Simulation summary

1. Ti substituting for Ni at the Σ9 (221)[1-10] symmetric tilt grain boundary in CsCl-type NiAl, substituting on the most open Ni site, one solute atom per 0.74 nm²: r2SCAN (remark: not checked against measurements) ΔE_seg from a substitutional site in bulk NiAl (negative = attractive) -0.54 eV
2. S substituting for Al at the coincidence interface of NiAl(110) with two sheets of graphene, substituting on the most open Al site, one solute atom per 1.04 nm², matched at 9:20 surface cells, rotated by 30°, graphene strained by 0.8% and -1.2%: r2SCAN+rVV10 (remark: not checked against measurements; an idealized interface, with no sites tried inside the graphene) ΔE_seg from a substitutional site in bulk NiAl (negative = attractive) -2.02 eV